DFT results

orthorhombic Sr3Cu2O5 (Cmmm, orthorhombic)
functional: SevenNet-l3i5 (machine-learned potential)
remark: without LO-TO splitting
top zone-centre optical mode: 486 cm⁻¹

cubic strontium disilicide (SrSi2) (P4332, cubic)
functional: DFT-PBEsol
remark: without LO-TO splitting
top zone-centre optical mode: 420 cm⁻¹